crystal  space group  system  functional  remark  result
Sn3Pd2Mg8(100) slab  Cmmm  13.0 Å film  HSE  doubtful  DOS within ~0.2 eV of EF 0.269 states/eV per atom
PtIrSi  F-43m  -  HISS+SOC  -  DOS within ~0.2 eV of EF 0.230 states/eV per atom; average vF 12.55 10⁵ m/s
InCaAs(100) slab  P4/nmm  12.5 Å film  r²SCAN  -  DOS within ~0.2 eV of EF 0.287 states/eV per atom
AgBa5  P4/mmm  -  GGA-PBEsol  -  DOS within ~0.2 eV of EF 1.458 states/eV per atom; isotropic shear modulus μ (Hill approximation) 5.03 GPa; Young's modulus (Voigt–Reuss–Hill average) 13.14 GPa; stiffness matrix element C11 29.17 GPa; stiffness matrix element C12 2.06 GPa; stiffness matrix element C13 6.27 GPa
In4MgSr5  -  (110)-oriented film, about 9 Å thick  HSE  -  DOS within ~0.2 eV of EF 0.663 states/eV per atom
Al2Zn4Ca(101) slab  I4/mmm  12.3 Å film  HSE  doubtful  DOS within ~0.2 eV of EF 0.373 states/eV per atom
Ba3Ca  P4/mmm  -  HSE  -  DOS within ~0.2 eV of EF 1.168 states/eV per atom
TiMoN  P4/nmm  (100) surface, 4.6 Å film  MS1  -  DOS within ~0.2 eV of EF 0.846 states/eV per atom
CrW2(001) slab  Cmcm  10.9 Å film  MS-PBEl  -  DOS within ~0.2 eV of EF 0.752 states/eV per atom
La5GaSe4  I4/m  (100) surface, 14.4 Å film  r²SCAN  -  DOS within ~0.2 eV of EF 0.496 states/eV per atom
InCu2Hf(110) slab  Fm-3m  4.5 Å film  GGA-PBEsol  -  DOS within ~0.2 eV of EF 0.704 states/eV per atom
Rh2Si  Pnma  (010) surface, 7.8 Å film  HSEsol  -  DOS within ~0.2 eV of EF 0.531 states/eV per atom
Zn3Pt(100) slab  Pmmn  4.4 Å film  optB88-vdW  -  DOS within ~0.2 eV of EF 0.362 states/eV per atom
NiCuLaGe2(100) slab  I-4m2  6.3 Å film  SG4  doubtful  DOS within ~0.2 eV of EF 0.680 states/eV per atom
Al3IrFe2  P4/mmm  -  mBEEF  -  DOS within ~0.2 eV of EF 0.660 states/eV per atom; spin polarization near the Fermi level -65.29 %; largest single-site spin moment (m_max) 0.511 μB
BaPd2Ga  Pmmn  (100) surface, 8.7 Å film  r²SCAN+SOC  -  DOS within ~0.2 eV of EF 0.392 states/eV per atom
Ti3Zr2N5(010) slab  Immm  6.6 Å film  HSE  doubtful  DOS within ~0.2 eV of EF 0.341 states/eV per atom
BiPt2Y2  P4/mbm  -  GGA-PBEsol  doubtful  DOS within ~0.2 eV of EF 0.417 states/eV per atom
Ir5Sc6Mg(001) slab  Immm  6.9 Å film  r²SCAN  -  DOS within ~0.2 eV of EF 0.761 states/eV per atom
AgAu2  I4/mmm  -  GGA-PBEsol  -  DOS within ~0.2 eV of EF 0.308 states/eV per atom; average vF 10.87 10⁵ m/s
CuIr8(100) slab  I4/mmm  4.0 Å film  r²SCAN+SOC  -  DOS within ~0.2 eV of EF 1.236 states/eV per atom
V2TiHfN4  R3m  -  MGGAC  -  DOS within ~0.2 eV of EF 0.564 states/eV per atom
Tc2P3(100) slab  C2/m  20.4 Å film  GGA-PBEsol  -  DOS within ~0.2 eV of EF 0.366 states/eV per atom
Nb2LaO6(110) slab  C2/m  3.7 Å film  HSE  -  DOS within ~0.2 eV of EF 0.318 states/eV per atom
NiPt3(110) slab  Pmmm  8.8 Å film  EV93  -  DOS within ~0.2 eV of EF 1.507 states/eV per atom; spin polarization near the Fermi level -41.59 %; largest single-site spin moment (m_max) 0.950 μB
Ni3Pt4Fe(100) slab  I4/mmm  5.7 Å film  GGA-PBEsol  -  DOS within ~0.2 eV of EF 1.471 states/eV per atom; spin polarization near the Fermi level -27.88 %; largest single-site spin moment (m_max) 3.237 μB
Cu5Pd6Ge  -  (010)-oriented film, about 13 Å thick (on the ordered crystal's own axes), with Ag for the outermost Cu  HSE  doubtful  DOS within ~0.2 eV of EF 0.166 states/eV per atom
Al2Cu2Pt(11-20) slab  P3m1  6.1 Å film  GGA-PBEsol  -  DOS within ~0.2 eV of EF 0.431 states/eV per atom
Mo6WTa2  -  (100)-oriented film, about 12 Å thick (on the ordered crystal's own axes), with Co for the outermost Mo  HSE  -  DOS within ~0.2 eV of EF 0.387 states/eV per atom
TiCoGa2  -  (001) film, about 9 Å thick (on the ordered crystal's own axes), with Si for the outermost Ga  r²SCAN  -  DOS within ~0.2 eV of EF 0.686 states/eV per atom
BiMg8(100) slab  I4/mmm  9.7 Å film  MS-PBEl  -  DOS within ~0.2 eV of EF 0.448 states/eV per atom
Ni3PdCo4(010) slab  C2/m  3.8 Å film  GGA-PBEsol  -  DOS within ~0.2 eV of EF 1.413 states/eV per atom; largest single-site spin moment (m_max) 1.941 μB